With r2SCAN+rVV10 and r2SCAN, we obtain for In2Te2Se [Cc] a single-crystal elastic constant C11 of 51.7 GPa, a single-crystal elastic constant C12 of 17.1 GPa, a single-crystal elastic constant C13 of 10.8 GPa, a single-crystal elastic constant C22 of 41.7 GPa, a single-crystal elastic constant C23 of 7.1 GPa and a single-crystal elastic constant C33 of 53.4 GPa. Calculations on conduction electrons in monoclinic InKRb2F6 with r2SCAN + SOC yield a Seebeck coefficient (1e+18 cm⁻³ doping, 900 K) of -566 μV/K, a Seebeck coefficient (1e+19 cm⁻³ doping, 900 K) of -369 μV/K and a Seebeck coefficient (1e+20 cm⁻³ doping, 900 K) of -183 μV/K. Calculations on delafossite CuFeO2 [R-3m] with r2SCAN+U yield an average on-site force constant of Cu of 170 N/m, an average on-site force constant of Fe of 225 N/m and an average on-site force constant of O of 217 N/m. Calculations on SrF2 [P-62m] (at 300 K) with DFT-r2SCAN yield a frequency below which phonons contribute 50% of κ_L in 100 nm grains of 73 1/cm and a frequency below which phonons contribute 90% of κ_L in 100 nm grains of 274 1/cm. With DFT-r2SCAN, we obtain for ZrMnS3 [P2_1/m] (at 300 K) a median mean free path Λ of thermal energy carriers of 27 nm, a κ-weighted median phonon speed of 3.0 km/s and a median lifetime of heat-carrying phonons of 8.1 ps. With DFT-r2SCAN, we obtain for shandite-type Sn2Ni3S2 [R-3m] a one-dimensional rms displacement of Ni atoms at 298 K of 0.100 Å, a one-dimensional rms displacement of Sn atoms at 298 K of 0.099 Å and a one-dimensional rms displacement of S atoms at 298 K of 0.084 Å. With r2SCAN+rVV10, we obtain for SnTeS4 [P2/m] (remark: has imaginary modes; without LO-TO splitting) a highest optical phonon frequency at Γ of 329 1/cm. With DFT-r2SCAN, we obtain for SrGeTeO6 [P312] (at 300 K) a lattice thermal conductivity of 10 W/m·K, an isotopically pure κ_ph of 10 W/m·K, a lattice thermal conductivity κ_L for 100 nm grains of 6.7 W/m·K, a lattice component of thermal diffusivity of 4.5 mm²/s, a heat capacity at constant volume (C_v) of 2.23 MJ/(m³ K) and a specific-heat-weighted anharmonic phonon linewidth in percent of frequency of 1.1.